DFT results

| crystal | symmetry | system | method | γ_surf [J m-2] |
|---|---|---|---|---|
| orthorhombic Gd₂ZrO₅ | #63 | (001) face, slab thickness = 10.9 Å | PBEsol | 1.2 |